Task: estimate the rev-vdW-DF2 result for the band of the C-H stretch of CH3 bonded to N (the lower in wavenumber of 2 such; 2 modes per cell) at the reacting site before the step NMe2* → NMe* + CH3* (earlier: NMe2 is adsorbed alone) on bare molybdenum (110) substrate (1.1 nm² per periodic cell) (remark: such values missed their lab check in r2SCAN+rVV10).
Answer: harmonic wavenumber (intensity-weighted mean) 2781 cm-1